Computed values

trigonal SrCoPdO6 [#149] was studied in N12, where its net moment equals 0.33 μB per atom. Within DFT (PBEsol), cubic CdCoAl4O8 [#216] is found to have a net moment of 0.21 μB per atom. Within r2SCAN meta-GGA, monoclinic Ir2CoZn [#12] (120° spin-spiral state) is found to have a net moment of 0.00 μB per atom. orthorhombic YCrFeCoC [#47] (under biaxial strain of -4.5% in the (001) plane, other dimensions fixed) was studied in r2SCAN meta-GGA, where its net moment equals 0.72 μB per atom. Cu2CrGaO4 [P-3m1] (spins up-up-down) was studied in DFT-LDA, where its net moment equals 0.12 μB per atom. Ir5CoAl4 [P4/mmm] (+1% biaxial strain in the (001) plane) was studied in SOGGA11, where its net moment equals 0.28 μB per atom. Within DFT (PBEsol), FePt3Ni8 [P2/m] (+3% biaxial strain in the (100) plane, other dimensions held) is found to have a net moment of 0.78 μB per atom. Within r2SCAN meta-GGA, monoclinic LaY2Co4Ga2 [#12] is found to have a net moment of 0.57 μB per atom. tetragonal FePdP [#129] was studied in DFT (PBEsol) (remark: doubtful: two programs disagree under PBEsol), where its net moment equals 0.12 μB per atom. Within DFT (PBEsol), trigonal Nb2Ti4Co3 [#164] is found to have a net moment of 0.17 μB per atom. Within DFT (PBEsol), trigonal BaCrV2O8 [#164] (lattice parameters set to BaMoV2O8 values) is found to have a net moment of 0.17 μB per atom. Ta2TiWCo8 [P-4m2] (at 8 GPa) was studied in LAK (remark: doubtful), where its net moment equals 1.08 μB per atom. tetragonal Pu2Pt2Sn [#127] was studied in DFT (PBEsol), where its net moment equals 2.04 μB per atom. Within r2SCAN meta-GGA, orthorhombic MnFe3Co3Pt [#25] (under biaxial strain of +2.4% in the (010) plane, other dimensions fixed) is found to have a net moment of 2.30 μB per atom. orthorhombic Co3Pb [#63] was studied in DFT-LDA, where its net moment equals 0.96 μB per atom. Within DFT (PBEsol), Fe8CoNi [P3m1] is found to have a net moment of 0.28 μB per atom. TiMnFePt [F-43m] (+1.5% biaxial strain in the (001) plane) was studied in rVV10, where its net moment equals 1.24 μB per atom. orthorhombic CoNi7B4 [#38] (uniaxial strain ∥ [001]: -1%) was studied in SOGGA, where its net moment equals 0.06 μB per atom. Within DFT-LDA, orthorhombic VMnCoCu [#47] (remark: doubtful) is found to have a net moment of 0.42 μB per atom. Within HLE17, rhombohedral HfTaCr2C4 [#166] is found to have a net moment of 0.57 μB per atom. Within PBEsol+U+SOC, trigonal praseodymium oxysulphide [#164] (biaxially strained by +1.5% in the (11-20) plane) is found to have a net moment of 0.78 μB per atom. rhombohedral MgMnIn4Se8 [#160] was studied in DFT-LDA (remark: not the ground state), where its net moment equals 0.34 μB per atom. tetragonal U2Rh2Sn [#127] (biaxially strained by +3% in the (001) plane) was studied in r2SCAN meta-GGA, where its net moment equals 0.77 μB per atom. cubic perovskite BaNpO3 was studied in r2SCAN meta-GGA, where its net moment equals 0.60 μB per atom. Within DFT (PBEsol), tetragonal CrHf2NbN4 [#119] is found to have a net moment of 0.36 μB per atom. orthorhombic Co6PdRu [#25] was studied in PBEsol+SOC, where its net moment equals 1.24 μB per atom. Within HSE06 hybrid DFT, monoclinic RbCrS2 [#15] (remark: doubtful: it relaxed to a cell whose proportions differ from the given one's by over 8%) is found to have a net moment of 0.00 μB per atom. trigonal V2Pt3S3Se7 [#156] was studied in rev-vdW-DF2, where its net moment equals 0.17 μB per atom. Within HSE06 hybrid DFT, trigonal MnBeSeTe [#156] is found to have a net moment of 1.25 μB per atom. Within DFT-LDA, tetragonal Cd4MnPd5 [#123] (FM ordering) is found to have a net moment of 0.43 μB per atom. Within r²SCAN+SOC, Mn7CuN2 [P4/mmm] is found to have a net moment of 2.48 μB per atom. cubic InCr4NiSe8 [#216] (uniaxial strain ∥ [001]: +1.5%) was studied in r2SCAN meta-GGA, where its net moment equals 0.93 μB per atom.